MACE-MPA-0 (machine-learned potential) gives V₃Se₄ (P-1) ([100] axis strained uniaxially by +2.25%) an elastic strain energy of 3.146 meV/atom and a stress along the uniaxial loading direction (positive for tension) of 2.353 GPa.
PET-OMAD-S (machine-learned potential) predicts that Sc2Al (P63/mmc) (-0.5% biaxial strain in the (10-10) plane) has an elastic strain energy of 0.424 meV/atom and an average in-plane stress (tensile positive) of -0.648 GPa.
SevenNet-l3i5 (machine-learned potential) predicts that NbNiSi₃ (Cmmm) ([001] axis strained uniaxially by +0.8%) has an elastic strain energy of 0.340 meV/atom and a stress along the uniaxial loading direction (positive for tension) of 0.961 GPa.
r2SCAN meta-GGA predicts that Pt₃Cu₄ (R3m) (+2% biaxial strain in (0001), no Poisson relaxation) (remark: doubtful) has an elastic strain energy of 15.68 meV/atom.
r2SCAN meta-GGA gives Sc₂VAsO₈ (I-4) ([001] axis strained uniaxially by -1%) an elastic strain energy of 0.749 meV/atom and a stress along the uniaxial loading direction (positive for tension) of -2.028 GPa.
r2SCAN meta-GGA predicts that ordered Mg₀.₂₅Cd₀.₇₅Se (C2/m) (+3% [100] uniaxial strain, lateral dimensions fixed) has an elastic strain energy of 6.534 meV/atom and a stress along the uniaxial loading direction (positive for tension) of 3.292 GPa.
Stillinger-Weber (force field) predicts that Cd₆S₅Te (R3) (+1% [1-100] uniaxial strain, lateral dimensions fixed) has an elastic strain energy of 0.869 meV/atom and a stress along the uniaxial loading direction (positive for tension) of 1.058 GPa.
r2SCAN+rVV10 predicts that N-niobia (+3% biaxial strain in (100), no Poisson relaxation) has an elastic strain energy of 28.65 meV/atom and an average in-plane stress (tensile positive) of 10.17 GPa.
DFT (PBEsol) gives TlI-type tin(II) sulfide (under biaxial strain of -1% in the (010) plane) an elastic strain energy of 2.082 meV/atom and an average in-plane stress (tensile positive) of -1.366 GPa.
DFT (PBEsol) gives Ge3Sn3Si2 (Cm) (+0.5% biaxial strain in the (001) plane) an elastic strain energy of 0.350 meV/atom and an average in-plane stress (tensile positive) of 0.508 GPa.
r2SCAN meta-GGA gives BaRh₃Zn₂ (P6/mmm) (under biaxial strain of -2.4% in the (0001) plane) an elastic strain energy of 13.86 meV/atom and an average in-plane stress (tensile positive) of -5.344 GPa.
DFT (PBEsol) predicts that Lu2Cr2C3 (C2/m) (+1.6% biaxial strain in the (100) plane) has an elastic strain energy of 4.512 meV/atom and an average in-plane stress (tensile positive) of 3.574 GPa.